formula  case  theory  remark  initial-state chemical shift of the Ga 1s binding energy from its mean in the defect-free film [eV]  initial-state ΔBE(Ga 1s) vs. the same atom without the defect [eV]
amorphous In-Ga-Zn oxide (In:Ga:Zn = 1:4:1)  Ga atom (bonded to 4 O; 3.18 Å from the defect) at an O vacancy (charge 0; the missing O was bonded to 2 Ga and 1 Zn; nearest metals Zn at 1.3 Å, Ga at 1.5 Å, Ga at 2.9 Å, Ga at 3.2 Å and Ga at 3.3 Å)  r2SCAN  not checked against measurements; a learned potential made the glass; with the core hole its sign may differ  0.37  -0.08
amorphous indium gallium zinc oxide with an atomic ratio of In:Ga:Zn = 1:3:2  Ga atom (bonded to 4 O; 2.65 Å from the defect) at interstitial H (charge -1; as H on metal; nearest metals Zn at 1.6 Å, Ga at 1.9 Å, Ga at 2.7 Å, Zn at 2.7 Å and Zn at 3.6 Å)  r2SCAN  not checked against measurements; a learned potential made the glass; usually not the lowest form at this charge; without the cell's charged background, about 0.2 eV higher per unit of positive charge; with the core hole its sign may differ  -0.07  -0.12
indium gallium oxide (amorphous, 1 In per 2 Ga)  Ga atom (bonded to 5 O; 3.36 Å from the defect) at interstitial H (charge -1; as H on metal; nearest metals Ga at 1.6 Å, Ga at 2.2 Å, Ga at 2.6 Å, In at 2.8 Å and Ga at 3.1 Å)  r2SCAN  not checked against measurements; a learned potential made the glass; usually not the lowest form at this charge; without the cell's charged background, about 0.2 eV higher per unit of positive charge; with the core hole its sign may differ  -0.15  -0.01
amorphous indium gallium zinc oxide with an atomic ratio of In:Ga:Zn = 3:2:1  Ga atom (bonded to 5 O; to 6 O without the defect; 3.80 Å from the defect) at an O vacancy (charge +2; the missing O was bonded to 1 In, 2 Ga and 1 Zn; nearest metals Zn at 2.4 Å, Ga at 2.5 Å, In at 2.8 Å, Ga at 2.9 Å and Ga at 3.5 Å)  r2SCAN  not checked against measurements; a learned potential made the glass; without the cell's charged background, about 0.2 eV higher per unit of positive charge; with the core hole its sign may differ  0.07  0.20
amorphous indium gallium zinc oxide with an atomic ratio of In:Ga:Zn = 1:2:1  Ga atom (bonded to 4 O; 3.69 Å from the defect) at an O vacancy (charge 0; the missing O was bonded to 1 In, 1 Ga and 1 Zn; nearest metals Ga at 1.7 Å, In at 1.8 Å, Zn at 1.9 Å, Ga at 3.7 Å and In at 4.0 Å)  r2SCAN  not checked against measurements; a learned potential made the glass; with the core hole its sign may differ  -0.18  0.15
gallium zinc oxide (amorphous, 2 Ga per 1 Zn)  Ga atom (neighbours O at 1.87, 1.91, 1.98 and 2.00 Å; H at 1.68 Å; nearest metal Ga at 2.88 Å; 1.68 Å from the defect) at an O vacancy holding one H (charge +1; as H on metal; the missing O was bonded to 2 Ga and 1 Zn; nearest metals Ga at 1.7 Å, Zn at 1.8 Å, Ga at 3.0 Å, Zn at 3.3 Å and Ga at 3.5 Å)  r2SCAN  not checked against measurements; a learned potential made the glass; without the cell's charged background, about 0.2 eV higher per unit of positive charge; with the core hole its sign may differ  0.29  0.40
gallium zinc oxide (amorphous, 5 Ga per 1 Zn)  Ga atom (bonded to 4 O; 2.33 Å from the defect) at interstitial H (charge +1; as a hydroxyl; nearest metals Ga at 2.3 Å, Zn at 2.3 Å, Ga at 2.7 Å, Ga at 3.0 Å and Ga at 3.6 Å)  r2SCAN  not checked against measurements; a learned potential made the glass; without the cell's charged background, about 0.2 eV higher per unit of positive charge; with the core hole its sign may differ  -0.23  -0.13
amorphous Ga2O3  Ga atom (neighbours O at 1.86, 1.87 and 1.88 Å; H at 1.62 Å; nearest metal Ga at 3.03 Å; 1.62 Å from the defect) at an O vacancy holding two H (charge +2; as one H on metal and a hydroxyl; the missing O was bonded to 3 Ga; nearest metals Ga at 1.7 Å, Ga at 2.1 Å, Ga at 2.9 Å, Ga at 3.3 Å and Ga at 3.4 Å)  r2SCAN  not checked against measurements; a learned potential made the glass; without the cell's charged background, about 0.2 eV higher per unit of positive charge; with the core hole its sign may differ  0.69  0.43
amorphous indium gallium zinc oxide with an atomic ratio of In:Ga:Zn = 2:3:1  Ga atom (bonded to 4 O; to 5 O without the defect; 3.01 Å from the defect) at interstitial H (charge -1; as H on metal; nearest metals Ga at 1.9 Å, In at 1.9 Å, Ga at 3.0 Å, Ga at 3.2 Å and Ga at 3.3 Å)  r2SCAN  not checked against measurements; a learned potential made the glass; usually not the lowest form at this charge; without the cell's charged background, about 0.2 eV higher per unit of positive charge; with the core hole its sign may differ  0.26  -0.03
amorphous InGaZnO4  Ga atom (bonded to 5 O; 3.89 Å from the defect) at an O vacancy with one H 2.7 Å away (charge -1; as H on metal; the missing O was bonded to 1 In and 3 Zn; the metals nearest to the vacant site are In at 1.4 Å, Zn at 2.2 Å, Zn at 2.4 Å, Zn at 3.0 Å and In at 3.2 Å)  r2SCAN  not checked against measurements; a learned potential made the glass; metals trap two of the electrons, and in HSE06 such forms are almost never as stable as charge +1; includes a lasting rearrangement of the glass; without the cell's charged background, about 0.2 eV higher per unit of positive charge; with the core hole its sign may differ  -0.09  0.06
indium gallium oxide (amorphous, 1 In per 5 Ga)  Ga atom (neighbours O at 1.84, 1.90 and 1.90 Å; H at 1.53 Å; nearest metal Ga at 3.00 Å; 1.53 Å from the defect) at interstitial H (charge -1; as H on metal; nearest metals Ga at 1.5 Å, Ga at 2.7 Å, Ga at 2.9 Å, In at 3.2 Å and Ga at 3.3 Å)  r2SCAN  not checked against measurements; a learned potential made the glass; usually not the lowest form at this charge; includes a lasting rearrangement of the glass; without the cell's charged background, about 0.2 eV higher per unit of positive charge; with the core hole its sign may differ  0.17  -0.24
amorphous In-Ga oxide (In:Ga = 2:1)  Ga atom (bonded to 4 O; to 5 O without the defect; 2.64 Å from the defect) at interstitial H (charge -1; as H on metal; nearest metals Ga at 1.5 Å, In at 2.5 Å, Ga at 2.6 Å, Ga at 3.1 Å and In at 3.4 Å)  r2SCAN  not checked against measurements; a learned potential made the glass; usually not the lowest form at this charge; includes a lasting rearrangement of the glass; without the cell's charged background, about 0.2 eV higher per unit of positive charge; with the core hole its sign may differ  -0.01  0.15
indium gallium oxide (amorphous, 1 In per 1 Ga)  Ga atom (bonded to 4 O; 3.09 Å from the defect) at interstitial H (charge +1; as a hydroxyl; nearest metals In at 2.5 Å, Ga at 2.5 Å, Ga at 2.7 Å, Ga at 3.1 Å and Ga at 3.1 Å)  r2SCAN  not checked against measurements; a learned potential made the glass; includes a lasting rearrangement of the glass; without the cell's charged background, about 0.2 eV higher per unit of positive charge; with the core hole its sign may differ  0.19  0.17
amorphous indium gallium zinc oxide with an atomic ratio of In:Ga:Zn = 4:1:1  Ga atom (bonded to 4 O; 3.20 Å from the defect) at an O vacancy (charge +2; the missing O was bonded to 2 In, 1 Ga and 1 Zn; nearest metals Zn at 2.2 Å, Ga at 2.3 Å, In at 2.5 Å, In at 2.5 Å and Ga at 3.2 Å)  r2SCAN  not checked against measurements; a learned potential made the glass; includes a lasting rearrangement of the glass; without the cell's charged background, about 0.2 eV higher per unit of positive charge; with the core hole its sign may differ  -0.15  -0.18
amorphous indium gallium zinc oxide with an atomic ratio of In:Ga:Zn = 1:3:6  Ga atom (bonded to 4 O; 3.79 Å from the defect) at interstitial H (charge -1; as H on metal; nearest metals Zn at 1.6 Å, Zn at 1.7 Å, Zn at 2.9 Å, Zn at 3.1 Å and Zn at 3.2 Å)  r2SCAN  not checked against measurements; a learned potential made the glass; usually not the lowest form at this charge; includes a lasting rearrangement of the glass; without the cell's charged background, about 0.2 eV higher per unit of positive charge; with the core hole its sign may differ  0.09  -0.10
indium gallium oxide (amorphous, 3 In per 1 Ga)  Ga atom (bonded to 5 O; to 4 O without the defect; 3.67 Å from the defect) at an O vacancy (charge +2; the missing O was bonded to 2 In and 2 Ga; nearest metals Ga at 2.3 Å, In at 2.3 Å, Ga at 2.4 Å, In at 2.6 Å and Ga at 3.4 Å)  r2SCAN  not checked against measurements; a learned potential made the glass; includes a lasting rearrangement of the glass; without the cell's charged background, about 0.2 eV higher per unit of positive charge; with the core hole its sign may differ  0.47  0.54
gallium zinc oxide (amorphous, 1 Ga per 1 Zn)  Ga atom (bonded to 4 O; 3.92 Å from the defect) at an O vacancy with one H 2.5 Å away (charge -1; as H on metal; the missing O was bonded to 1 Ga and 2 Zn; the metals nearest to the vacant site are Ga at 1.6 Å, Zn at 1.7 Å, Zn at 2.2 Å, Ga at 2.9 Å and Ga at 3.3 Å)  r2SCAN  not checked against measurements; a learned potential made the glass; metals trap two of the electrons; without the cell's charged background, about 0.2 eV higher per unit of positive charge; with the core hole its sign may differ  -0.33  -0.12
amorphous indium gallium zinc oxide with an atomic ratio of In:Ga:Zn = 2:1:3  Ga atom (bonded to 5 O; 2.51 Å from the defect) at interstitial H (charge +1; as a hydroxyl; nearest metals Ga at 2.5 Å, In at 2.5 Å, Ga at 2.8 Å, Zn at 2.9 Å and In at 2.9 Å)  r2SCAN  not checked against measurements; a learned potential made the glass; without the cell's charged background, about 0.2 eV higher per unit of positive charge; with the core hole its sign may differ  0.14  0.03
gallium zinc oxide (amorphous, 1 Ga per 5 Zn)  Ga atom (bonded to 4 O; 2.23 Å from the defect) at interstitial H (charge -1; as a hydroxyl; nearest metals Ga at 2.2 Å, Ga at 2.5 Å, Zn at 2.6 Å, Zn at 2.6 Å and Zn at 2.9 Å)  r2SCAN  not checked against measurements; a learned potential made the glass; it may ionize in a larger cell; metals trap two of the electrons, and in HSE06 such forms are almost never as stable as charge +1; without the cell's charged background, about 0.2 eV higher per unit of positive charge; with the core hole its sign may differ  0.29  0.25
amorphous In-Ga-Zn oxide (In:Ga:Zn = 5:1:3)  Ga atom (with a share of the trapped electrons; neighbours O at 1.87, 1.88 and 1.93 Å; nearest metal Zn at 2.46 Å; 1.42 Å from the defect) at an O vacancy (charge 0; the missing O was bonded to 1 In, 1 Ga and 1 Zn; nearest metals Ga at 1.4 Å, Zn at 1.6 Å, In at 2.1 Å, Zn at 3.3 Å and Zn at 3.4 Å)  r2SCAN  not checked against measurements; a learned potential made the glass; with the core hole its sign may differ  -0.05  0.38
amorphous In-Ga-Zn oxide (In:Ga:Zn = 1:1:2)  Ga atom (with a share of the trapped electrons; neighbours O at 1.85 and 1.86 Å; nearest metal In at 2.76 Å; 2.73 Å from the defect) at an O vacancy (charge 0; the missing O was bonded to 1 In and 2 Zn; nearest metals Zn at 1.9 Å, Zn at 2.0 Å, Ga at 2.7 Å, In at 2.7 Å and Zn at 3.5 Å)  r2SCAN  not checked against measurements; a learned potential made the glass; with the core hole its sign may differ  0.61  0.61
gallium zinc oxide (amorphous, 1 Ga per 2 Zn)  Ga atom (bonded to 5 O; 3.43 Å from the defect) at interstitial H (charge +1; as a hydroxyl; nearest metals Zn at 2.5 Å, Zn at 2.5 Å, Zn at 2.5 Å, Zn at 2.8 Å and Zn at 2.8 Å)  r2SCAN  not checked against measurements; a learned potential made the glass; without the cell's charged background, about 0.2 eV higher per unit of positive charge; with the core hole its sign may differ  0.38  -0.05